First-principles data

YPd2Zn2 [I4/mmm] by r2SCAN meta-GGA → 4d-projected electron count per Y site in the occupied bands 2.0, occupied Y 4d band centre relative to EF -2.52 eV, 4d-projected electron count per Pd site in the occupied bands 9.5, occupied Pd 4d band centre relative to EF -3.39 eV, 3d-projected electron count per Zn site in the occupied bands 10, occupied Zn 3d band centre relative to EF -7.43 eV
Ca2ScPd4Ga3 [P-4m2, tetragonal] by r2SCAN meta-GGA → magnitude of e²qQ/h at the Sc site 10.9 MHz, Sc NQR frequency ν_NQR (highest line) 2.33 MHz
Hf4FeSi [P4/mcc, tetragonal] by r2SCAN meta-GGA → mean Bader effective charge QB of Hf 0.80 e, mean Bader effective charge QB of Fe -1.54 e, mean Bader effective charge QB of Si -1.67 e
chalcopyrite CuBSe2 [I-42d, tetragonal] by r2SCAN meta-GGA → shear modulus μ 54.3 GPa, Young's modulus E 137 GPa, ν 0.27, mass density 5.71 g/cm^3, bulk modulus −V(∂P/∂V) 97.7 GPa, elastic anisotropy (universal index) 0.56